Q: What does PBEsol ΔSCF on r2SCAN geometries give for a vacant P site next to a Sn dopant on an In site in InP (charge +2, atom: Sn with 3 P at 2.60 to 2.61 Å, part of the defect) (remark: such values missed their lab check, which had only other elements; one k-point can split like atoms by about 0.3 eV)?
A: The Sn 3d core-level binding energy shift relative to substitutional Sn on the In site in charge state +1 is -0.43 eV.